[harmonic transition-state theory on rev-vdW-DF2] reaction Al(CH3CH(CH2)CH3)(hfac)* → Al(CH3CH(CH2)CH3)* + hfac* on Al-terminated θ-CuAl2(001), hfac: hexafluoroacetylacetonate (remark: this method missed its lab check on barriers; the surface itself rearranges; the barrier may be too low, as DFT didn't follow the whole path): log10 of the reverse rate constant in s⁻¹ at 300 °C, per site at unit coverages = 5.6
[harmonic transition-state theory on rev-vdW-DF2] surface reaction Ta(CH3)3Cl2(ads) + AlCl2(ads) → Ta(CH3)3Cl(ads) + AlCl3(ads) on Al-terminated Al3Ta(110) (remark: this method missed its lab check on barriers; the barrier may be too low, as DFT didn't follow the whole path; no saddle, as the path falls straight to the products): log10 of the reverse rate constant in s⁻¹ at 300 °C, per site at unit coverages = -9.4